| compound | space group | theory | result |
|---|---|---|---|
| Ag$_{3}$Ga$_{2}$Zn | Pmmn, No. 59 | r2SCAN | number of 4d electrons per silver atom in filled states 9.8; barycentre of the filled part of the Ag 4d band referenced to the Fermi energy -5.32 eV; number of 3d electrons per zinc atom in filled states 10; barycentre of the filled part of the Zn 3d band referenced to the Fermi energy -7.74 eV; number of 4s electrons per gallium atom in filled states 1.4; barycentre of the filled part of the Ga 4s band referenced to the Fermi energy -6.17 eV |
| MnPb$_{5}$S$_{6}$ | C2/m, No. 12 | r2SCAN+rVV10 shifted to the HSE06 gap | computed absorption threshold measured from the band-gap energy 0.24 eV; direct-transition absorption onset at α = 10 × 10⁴ cm⁻¹ 2.21 eV; absorption coefficient at 589 nm from direct transitions 6.8 per μm; theoretical maximum power conversion efficiency of a 0.5 μm thick solar cell from direct absorption 25.2 % |
| CrMn$_{3}$ | P$\bar{4}$m2, No. 115 | r2SCAN | volume-normalized absorption cross section of a small nanosphere in water (400–700 nm) 13 μm²/μm³; volume-normalized absorption cross section of a small nanosphere in water (700–1350 nm) 5.5 μm²/μm³ |
| Hf$_{3}$S$_{8}$Sb | R$\bar{3}$m, No. 166 | r2SCAN+rVV10 | 5d-projected local density of states at the Fermi level per eV per hafnium atom 0.15; 5s-projected local density of states at the Fermi level per eV per antimony atom 0.38; 5p-projected local density of states at the Fermi level per eV per antimony atom 0.027; 3p-projected local density of states at the Fermi level per eV per sulfur atom 0.10 |
| Ag2HgGeTe4 | I-4 | r2SCAN+rVV10 | E(VB) − E(VB−1) 0.00 eV |
| Ba$_{2}$Sr$_{3}$Zn$_{4}$ | P2$_{1}$/c, No. 14 | r2SCAN | heat of formation -0.14 eV per atom |
| Ag$_{2}$Au$_{8}$Zn | C2/m, No. 12 | r2SCAN | mean Bader effective charge Q$_{B}$ of Ag 0.26 e; mean Bader effective charge Q$_{B}$ of Au -0.16 e; mean Bader effective charge Q$_{B}$ of Zn 0.73 e |
| MgTi2Ir2CuAl2 | P-4m2 | r2SCAN | reflectivity at 450 nm 47 %; reflectivity at 550 nm 56 %; reflectivity at 633 nm 53 %; reflectivity at 650 nm 53 % |
| AuNZr$_{2}$ | Cmcm, No. 63 | r2SCAN | real permittivity ε′ at 633 nm -1.3; ε$_{2}$ at 633 nm 22 |
| LaRuSn$_{3}$ | I4mm, No. 107 | r2SCAN | 5d-projected local density of states at the Fermi level per eV per lanthanum atom 0.30; 4f-projected local density of states at the Fermi level per eV per lanthanum atom 0.11; 4d-projected local density of states at the Fermi level per eV per ruthenium atom 0.66; 5s-projected local density of states at the Fermi level per eV per tin atom 0.055; 5p-projected local density of states at the Fermi level per eV per tin atom 0.22 |
| Ga$_{2}$Mg$_{3}$Pd$_{3}$ | Cmcm, No. 63 | r2SCAN | lightness in the CIE L*a*b* color space 87; CIE a* -1; b* (CIELAB color) 19; chroma C* 19 |
| RaSi7P10 | P1 | r2SCAN | atomic volume 20.9 Å^3/atom |